DFT results

| Formula | Space group | Case | Functional | Remark | Result |
|---|---|---|---|---|---|
| PtAl₂ | Fm-3m, #225 | P hopping between interstitial positions, at rest P takes a site of Pt and pushes that atom out, under 1 bar each of PH3 and H2, as if the solution stayed dilute and no compound formed | r2SCAN+rVV10 + harmonic transition-state theory on rescaled r2SCAN geometries and vibrations | not checked against measurements; the lowest interstitial has a host atom off its site, which may take a high barrier to reach; in the undisturbed crystal it would dissolve less, bind to vacancies much more strongly and perhaps move faster; reaching this path from the most stable site may cost more; beyond the dilute limit, so only a formal value | log10 P (permeability in atoms/m/s, T = 100 °C) -4.1; log10 P (permeability in atoms/m/s, T = 400 °C) 8.3; log10 P (permeability in atoms/m/s, T = 800 °C) 14.2 |
| Ir | Fm-3m, #225 | Ar hopping between interstitial positions, under 1 bar of Ar, as if the solution stayed dilute and no compound formed | r2SCAN+rVV10 + harmonic transition-state theory on rescaled r2SCAN geometries and vibrations | not checked against measurements; the small cell strains the interstitial, raising its energy; the small cell strains the saddle, raising its energy | log10 P (permeability in atoms/m/s, T = 100 °C) -212.8; log10 P (permeability in atoms/m/s, T = 400 °C) -111.0; log10 P (permeability in atoms/m/s, T = 800 °C) -63.8 |
| Ta2AlC | P63/mmc | Cl migration by the interstitial mechanism, in the fastest direction, within the (001) plane, under 1 bar of Cl2, as if the solution stayed dilute and no compound formed | r2SCAN+rVV10 + harmonic transition-state theory on rescaled r2SCAN geometries and vibrations | not checked against measurements | log10 P (permeability in atoms/m/s, T = 100 °C) -42.1; log10 P (permeability in atoms/m/s, T = 400 °C) -15.4; log10 P (permeability in atoms/m/s, T = 800 °C) -3.0 |
| Ni₂Al₃ | P-3m1, #164 | P hopping between interstitial positions, at rest P takes a site of Al and pushes that atom out, in the fastest direction, within the (001) plane, under 1 bar of P2, as if the solution stayed dilute and no compound formed | r2SCAN+rVV10 + harmonic transition-state theory on rescaled r2SCAN geometries and vibrations | not checked against measurements; one saddle of the network is mostly a move of host atoms, with an assumed prefactor | log10 P (permeability in atoms/m/s, T = 400 °C) 12.5; log10 P (permeability in atoms/m/s, T = 800 °C) 14.5 |
| Ni₃Si | Pm-3m, #221 | Cl hopping between interstitial positions, under 1 bar of Cl2, as if the solution stayed dilute and no compound formed | r2SCAN + harmonic transition-state theory | not checked against measurements; the small cell strains the interstitial, raising its energy; the small cell strains the saddle, raising its energy; reaching this path from the most stable site may cost more | log10 P (permeability in atoms/m/s, T = 100 °C) -73.3; log10 P (permeability in atoms/m/s, T = 400 °C) -32.8; log10 P (permeability in atoms/m/s, T = 800 °C) -13.9 |
| VSi₂ | P6₂22, #180 | B hopping between interstitial positions, in the fastest direction, along [001], under 1 bar each of B2H6 and H2, as if the solution stayed dilute and no compound formed | RPBE + harmonic transition-state theory on rescaled r2SCAN geometries and vibrations | not checked against measurements; reaching this path from the most stable site may cost more; beyond the dilute limit, so only a formal value | log10 P (permeability in atoms/m/s, T = 800 °C) 11.7 |
| W₂C | P-31m, #162 | F hopping between interstitial positions, in the fastest direction, within the (001) plane, under 1 bar each of HF and H2, as if the solution stayed dilute and no compound formed | r2SCAN+rVV10 + harmonic transition-state theory on rescaled r2SCAN geometries and vibrations | not checked against measurements; reaching this path from the most stable site may cost more | log10 P (permeability in atoms/m/s, T = 100 °C) -35.6; log10 P (permeability in atoms/m/s, T = 400 °C) -11.9; log10 P (permeability in atoms/m/s, T = 800 °C) -0.8 |
| Ta2C | P-3m1 | N migration by the interstitial mechanism, in the fastest direction, within the (001) plane, under 1 bar of N2, as if the solution stayed dilute and no compound formed | PBEsol + harmonic transition-state theory on rescaled r2SCAN geometries and vibrations | not checked against measurements; one saddle of the network is mostly a move of host atoms, with an assumed prefactor; beyond the dilute limit, so only a formal value | log10 P (permeability in atoms/m/s, T = 100 °C) 3.0; log10 P (permeability in atoms/m/s, T = 400 °C) 9.6; log10 P (permeability in atoms/m/s, T = 800 °C) 12.7 |
| TaB₂ | P6/mmm, #191 | F hopping between interstitial positions, in the fastest direction, within the (001) plane, under 1 bar of F2, as if the solution stayed dilute and no compound formed | r2SCAN + harmonic transition-state theory | not checked against measurements; the real crystal is probably full of vacancies, unlike this ideal one | log10 P (permeability in atoms/m/s, T = 100 °C) -31.8; log10 P (permeability in atoms/m/s, T = 400 °C) -9.8; log10 P (permeability in atoms/m/s, T = 800 °C) 0.5 |
| Nb₂N | P-31m, #162 | F hopping between interstitial positions, in the fastest direction, within the (001) plane, under 1 bar each of HF and H2, as if the solution stayed dilute and no compound formed | r2SCAN+rVV10 + harmonic transition-state theory on rescaled r2SCAN geometries and vibrations | not checked against measurements; one hop wasn't confirmed by a DFT saddle, so a barrier may be higher | log10 P (permeability in atoms/m/s, T = 100 °C) -16.4; log10 P (permeability in atoms/m/s, T = 400 °C) -1.4; log10 P (permeability in atoms/m/s, T = 800 °C) 5.6 |
| ScAl | Pm-3m, #221 | S hopping between interstitial positions, under 1 bar of S2, as if the solution stayed dilute and no compound formed | r2SCAN+rVV10 + harmonic transition-state theory on rescaled r2SCAN geometries and vibrations | not checked against measurements; the whole cell distorts at a saddle, so it may depend much on the cell's size; beyond the dilute limit, so only a formal value | log10 P (permeability in atoms/m/s, T = 100 °C) 18.7; log10 P (permeability in atoms/m/s, T = 400 °C) 18.2; log10 P (permeability in atoms/m/s, T = 800 °C) 18.1 |
| NbC | Fm-3m | F migration by the interstitial mechanism, at rest F takes a site of C and pushes that atom out, under 1 bar of F2, as if the solution stayed dilute and no compound formed | r2SCAN + harmonic transition-state theory | not checked against measurements; the defect's cell may have distorted, which slightly raises its energy; one saddle of the network is mostly a move of host atoms, with an assumed prefactor | log10 P (permeability in atoms/m/s, T = 100 °C) -28.0; log10 P (permeability in atoms/m/s, T = 400 °C) -7.6; log10 P (permeability in atoms/m/s, T = 800 °C) 1.9 |